Calculations on samarium silver antimonide (SmAgSb₂) [P4/nmm] with GGA-PBEsol yield a heat of formation of -0.71 eV/atom.